Computed values

| crystal | space group | case | expt. | functional | remark | formation energy [eV per atom] |
|---|---|---|---|---|---|---|
| ordered K0.75Rb0.25CdCl3 | Im-3m | - | - | PBE | - | -1.47 |
| GeSSe | P3m1 | sheet, 1L nanosheet | - | MACE-MPA-0+D3(BJ) (machine-learned potential) | - | -0.15 |
| InAlO3 | C2/m | - | - | MACE-MPA-0+D3(BJ) (machine-learned potential) | - | -2.48 |
| RuCoGeSi | P21 | - | - | PBEsol | - | -0.45 |
| CoPt2Ni | Cmmm | - | - | r2SCAN | doubtful: it includes the strain energy of another functional's geometry | -0.14 |
| SnSi2 | Imma | - | - | vdW-DF | doubtful: it includes the strain energy of another functional's geometry | 0.20 |
| Zn3SeTe2 | P3m1 | - | - | PBEsol | - | -0.47 |
| ZnGeTe3 | Pm | - | - | PBE | doubtful: it includes the strain energy of another functional's geometry | -0.06 |
| PdNi3 | Pmmn | - | - | PET-OMat-S (machine-learned potential) | - | 0.05 |
| YMn6SnSi3Ge2 | P-6m2 | - | - | PBEsol | doubtful: it includes the strain energy of another functional's geometry | -0.35 |
| HfZr2S4Se2 | Cm | - | - | PBE+D3(BJ) | - | -1.57 |
| Cs2Mg2Cl3I3 | Pm | - | - | PBEsol | - | -1.74 |
| 2H-NbSe2 | - | - | - | LDA | - | -0.92 |
| SnGe2S5O | P1 | - | - | MACE-MPA-0+D3(BJ) (machine-learned potential) | - | -0.55 |
| TiPdPt2Si3Ge | Pm | - | - | LDA | doubtful: it includes the strain energy of another functional's geometry | -0.59 |
| Al5GaAs6 | P31m | - | - | PBE | - | -0.46 |
| Y3InN4 | Pmmm | - | - | PET-OMAD-S (machine-learned potential) | - | -1.36 |
| In3GaTe2Se2 | P3m1 | - | - | PBE+D3(BJ) | - | -0.37 |
| orthorhombic Bi2Se3 | Pnma | - | Bi2Se3 (R-3m): formation enthalpy = -33.9 kcal/mol, or -0.294 eV/atom (298 K, free-energy function of solid estimated, Knudsen effusion) | MACE-MPA-0 (machine-learned potential) | - | -0.39 |
| TiSn2O6 | C2 | - | - | r2SCAN | - | -2.22 |
| Ag2Cr3Se6Te | P-62m | - | - | r2SCAN | doubtful: it includes the strain energy of another functional's geometry | -0.25 |
| MgHf2O5 | Cmcm | - | - | PBE | - | -3.32 |
| LiBeAs | P4/nmm | - | - | LDA | - | -0.51 |
| ordered Sb2Se1.5TeS0.5 | Cm | - | - | LDA | doubtful: it includes the strain energy of another functional's geometry | -0.19 |
| MgAg | Pm-3m | - | formation enthalpy = -37 kJ/mol | revPBE | - | -0.26 |
| niccolite (NiAs) | - | - | formation enthalpy = -73.3 kJ/mol, or -0.38 eV/atom (298.15 K) | SevenNet-0 (machine-learned potential) | - | -0.30 |
| normal spinel MgAl2O4 | - | - | formation enthalpy = -2306.2 kJ/mol, or -3.4146 eV/atom (298 K) | PBE | - | -2.93 |
| chalcopyrite MgSnAs2 | I-42d | - | - | LDA | doubtful: it includes the strain energy of another functional's geometry | -0.28 |
| SnSi3SSe7 | P1 | - | - | PET-MAD-S 1.6 (machine-learned potential) | - | -0.50 |
| Ti2HfCN2 | Immm | - | - | r2SCAN+rVV10 | doubtful: it includes the strain energy of another functional's geometry | -1.76 |
| Lu4IrCuZn2 | R-3m | - | - | r2SCAN+D3(BJ) | doubtful: it includes the strain energy of another functional's geometry | -0.55 |
| Y2TiAlN4 | P-42m | - | - | r2SCAN | doubtful: it includes the strain energy of another functional's geometry | -1.49 |